First-principles data

r2SCAN meta-GGA gives a Ga atom (bonded to 4 O at 1.80 to 1.89 Å) in amorphous-phase InGaZnO4 (defect-free, quenched sample 6) (remark: such values missed their lab check; a learned potential made the glass) a ⁷¹Ga quadrupolar coupling constant C_Q of -18.4 MHz and an asymmetry parameter of the nuclear quadrupole interaction of 0.54.